DFT results

r²SCAN gives a (20-1)-oriented surface of Fe6Ge5 in C2/m a work function of 4.34 eV. r²SCAN gives a (10-12)-oriented surface of V2PdN in P63/mmc a work function of 3.88 eV. r²SCAN predicts that a (312)-oriented surface of CuAl2-type FeGe2 has a work function of 4.41 eV. r²SCAN gives a (310)-oriented surface of Au3InBi2 in Cmcm a work function of 4.17 eV.